{"compound": "tetragonal BiOI", "system": "tin atom occupying a bismuth lattice site, site fraction 1/8", "method": "rev-vdW-DF2", "lattice parameter along the a axis [Å]": 3.999, "c-axis length [Å]": 9.207, "⟨d_NN⟩ (dopant site, 4-fold coordination) [Å]": 2.258, "volumetric strain based on volume per atom [%]": -0.725}
{"compound": "SnTiS4(110) surface", "space_group": "Imma, #74", "system": "t_film = 10.0 Å", "method": "PBEsol", "calculated E_g [eV]": 0.8}